{"formula": "CoSn-type InNi", "xc": "r2SCAN meta-GGA", "resistivity at 300 K with current parallel to a [μΩ cm]": 25, "resistivity parallel to c at 300 K [μΩ cm]": 3.5}
{"formula": "tetragonal Ga₂Au₂Sr", "sg": "P4/nmm, #129", "xc": "r2SCAN meta-GGA", "resistivity at 300 K with current parallel to a [μΩ cm]": 23, "resistivity parallel to c at 300 K [μΩ cm]": 55}
{"formula": "orthorhombic praseodymium monosilicide", "sg": "Pnma, #62", "lab value": "resistivity = 102 μΩ cm (293 K)", "xc": "r2SCAN meta-GGA", "resistivity at 300 K with current parallel to a [μΩ cm]": 70, "b-axis resistivity at 300 K [μΩ cm]": 28, "resistivity parallel to c at 300 K [μΩ cm]": 77}
{"formula": "hexagonal SnPdY", "sg": "P-62m, #189", "xc": "r2SCAN meta-GGA", "resistivity at 300 K with current parallel to a [μΩ cm]": 38, "resistivity parallel to c at 300 K [μΩ cm]": 20}
{"formula": "tetragonal tantalum", "sg": "P-42₁m, #113", "lab value": "Ta (bcc, Im-3m): resistivity = 12.45 μΩ cm (298 K), resistivity = 12.4 μΩ cm (291 K)", "xc": "r2SCAN meta-GGA", "resistivity at 300 K with current parallel to a [μΩ cm]": 220, "resistivity parallel to c at 300 K [μΩ cm]": 170}
{"formula": "orthorhombic IrFe₂", "sg": "Cmcm, #63", "xc": "DFT (PBEsol)", "resistivity at 300 K with current parallel to a [μΩ cm]": 18, "b-axis resistivity at 300 K [μΩ cm]": 17, "resistivity parallel to c at 300 K [μΩ cm]": 23}
{"formula": "hexagonal Nb₃AsTe₃", "sg": "P6₃/m, #176", "xc": "r2SCAN meta-GGA", "resistivity at 300 K with current parallel to a [μΩ cm]": 220, "resistivity parallel to c at 300 K [μΩ cm]": 78}
{"formula": "tetragonal NiScC₂", "sg": "P4/nmm, #129", "xc": "r2SCAN meta-GGA", "resistivity at 300 K with current parallel to a [μΩ cm]": 33, "resistivity parallel to c at 300 K [μΩ cm]": 31}
{"formula": "tetragonal GaMnFe₂", "sg": "P4/mmm, #123", "xc": "DFT (PBEsol)", "resistivity at 300 K with current parallel to a [μΩ cm]": 20, "resistivity parallel to c at 300 K [μΩ cm]": 23}
{"formula": "orthorhombic Zn₂NiBa", "sg": "Cmcm, #63", "xc": "r2SCAN meta-GGA", "resistivity at 300 K with current parallel to a [μΩ cm]": 21, "b-axis resistivity at 300 K [μΩ cm]": 66, "resistivity parallel to c at 300 K [μΩ cm]": 26}
{"formula": "TaTe3", "sg": "Cmcm", "xc": "PBEsol + SOC", "resistivity at 300 K with current parallel to a [μΩ cm]": 25, "b-axis resistivity at 300 K [μΩ cm]": 180, "resistivity parallel to c at 300 K [μΩ cm]": 87}
{"formula": "BaNiSn3", "sg": "I4mm", "xc": "r2SCAN meta-GGA", "resistivity at 300 K with current parallel to a [μΩ cm]": 19, "resistivity parallel to c at 300 K [μΩ cm]": 27}
{"formula": "rhombohedral Pb₃Li₈", "sg": "R-3m, #166", "xc": "r2SCAN meta-GGA", "resistivity at 300 K with current parallel to a [μΩ cm]": 18, "resistivity parallel to c at 300 K [μΩ cm]": 51}
{"formula": "Y2HfN3", "sg": "Immm", "xc": "PBEsol + SOC", "resistivity at 300 K with current parallel to a [μΩ cm]": 15, "b-axis resistivity at 300 K [μΩ cm]": 14, "resistivity parallel to c at 300 K [μΩ cm]": 15}
{"formula": "rhombohedral ordered W₀.₂₅Mo₀.₇₅", "sg": "R-3m, #166", "xc": "PBEsol + SOC", "resistivity at 300 K with current parallel to a [μΩ cm]": 5.7, "resistivity parallel to c at 300 K [μΩ cm]": 5.6}
{"formula": "tetragonal Ta₅Sb₄", "sg": "I4/m, #87", "xc": "r2SCAN meta-GGA", "resistivity at 300 K with current parallel to a [μΩ cm]": 52, "resistivity parallel to c at 300 K [μΩ cm]": 38}
{"formula": "hexagonal Al₅Rh₂", "sg": "P6₃/mmc, #194", "xc": "r2SCAN meta-GGA", "resistivity at 300 K with current parallel to a [μΩ cm]": 19, "resistivity parallel to c at 300 K [μΩ cm]": 35}
{"formula": "tetragonal SnGaRh₄Mg₂", "sg": "P4/mmm, #123", "xc": "PBEsol + SOC", "resistivity at 300 K with current parallel to a [μΩ cm]": 4.2, "resistivity parallel to c at 300 K [μΩ cm]": 4.3}
{"formula": "tetragonal Ru₂CsAs₂", "sg": "I4/mmm, #139", "xc": "r2SCAN meta-GGA", "resistivity at 300 K with current parallel to a [μΩ cm]": 23, "resistivity parallel to c at 300 K [μΩ cm]": 210}
{"formula": "tetragonal Co₂YB₂", "sg": "I4/mmm, #139", "xc": "r2SCAN meta-GGA", "resistivity at 300 K with current parallel to a [μΩ cm]": 15, "resistivity parallel to c at 300 K [μΩ cm]": 9.6}
{"formula": "hexagonal RuMg₇Y₃", "sg": "P6₃/mmc, #194", "xc": "r2SCAN meta-GGA", "resistivity at 300 K with current parallel to a [μΩ cm]": 40, "resistivity parallel to c at 300 K [μΩ cm]": 30}
{"formula": "tetragonal Al₄IrY₂Ge₂", "sg": "I4/mmm, #139", "xc": "r2SCAN meta-GGA", "resistivity at 300 K with current parallel to a [μΩ cm]": 21, "resistivity parallel to c at 300 K [μΩ cm]": 77}
{"formula": "orthorhombic CoMoB", "sg": "Pnma, #62", "xc": "r2SCAN meta-GGA", "resistivity at 300 K with current parallel to a [μΩ cm]": 51, "b-axis resistivity at 300 K [μΩ cm]": 30, "resistivity parallel to c at 300 K [μΩ cm]": 49}
{"formula": "Hf2PSe2", "sg": "R-3m", "xc": "PBEsol + SOC", "resistivity at 300 K with current parallel to a [μΩ cm]": 28, "resistivity parallel to c at 300 K [μΩ cm]": 170}